First-principles data

crystal; case; theory; remark; in-plane IR intensity per cell (x + y) [km/mol]
Si(001)(2×1)-Cl; band of the Ge-Cl stretch of Cl bonded to Ge (one mode per cell) at the reacting site before the step SiCl2(g) + Cl* → SiCl3* (at a surface Ge atom next to Ge), 2.4 nm² cell; PBEsol; "not checked against measurements; rough, from few k-points"; 21
amorphous SiO2 with 4.1 OH per nm²; band of the O-H stretch of hydrogen-bonded OH bonded to Si (one mode per cell) at the reacting site before the step O-H* + O-HfCl3* → (O)2HfCl2* + HCl (earlier: HfCl4 binds at O-H and loses Cl as HCl), 1.5 nm² cell; PBEsol; "not checked against measurements; one small patch, and a learned potential made the glass; rough, from few k-points"; 1400